DFT results

Pt4Co4Ge (space group #139)
functional: PBEsol
magnetization M: 0.8 μB per atom

FeNi2Au (space group #166), ε_biax = +1.5% in the (0001) plane, all other strains zero
functional: PBEsol
magnetization M: 1.0 μB per atom

KNiGaF6 (space group #149), parallel spins
functional: HSE06
magnetization M: 0.2 μB per atom

ReCl6 (rhenium hexachloride) (space group #162), ε_biax = +2% in the (0001) plane, all other strains zero
functional: TASK
magnetization M: 0.1 μB per atom